First-principles data

Crystal; Space group; Case; Theory; Remark; Result; measured
cubic CdO; No. 225; -; r2SCAN+D3(BJ); doubtful: the gap is so narrow that the bands may be crossed or inverted; calculated electronic band gap 0.06 eV; band gap 0.84 eV (rocksalt, 300 K, indirect)
Nb5Ni; Cmmm; at 10 GPa; r2SCAN+rVV10; -; calculated electronic band gap 0.00 eV; -
Ge5SSe2Te2; R3m; +2% biaxial strain in the (0001) plane, other dimensions held; HSE06 hybrid DFT; -; "calculated min. direct gap 0.947 eV; ΔE vs. the undeformed cell 7.361 meV per atom; mean in-plane stress σ∥ (positive = tensile) 2.317 GPa"; -
tetragonal GeO₄Ti; No. 119; -3% (001) biaxial strain, out-of-plane dimension fixed; rigid-ion Morse (force field); -; "ΔE vs. the undeformed cell 37.64 meV per atom; mean in-plane stress σ∥ (positive = tensile) -20.34 GPa"; -
rhombohedral GeSe₂; No. 166; -; rev-vdW-DF2; -; frequency of the lowest Γ-point optical mode (negative values denote imaginary frequencies) 95.61 cm^-1; -
Ag2HgSnS3Se; Cm; -1% uniaxial strain along [010]; BEEF-vdW; -; frequency of the lowest Γ-point optical mode (negative values denote imaginary frequencies) 20.43 cm^-1; -
cubic CdH₆Sr₂; No. 225; fixed Ba₂CdH₆ cell; r2SCAN meta-GGA; -; "avg. NN distance rNN 2.206 angstrom; mean bond length between the Sr site and its 12 nearest neighbours 2.890 angstrom"; -
monoclinic GaGeNb₁₀; No. 12; -; DFT (PBEsol); -; enthalpy of formation -0.16 eV per atom; -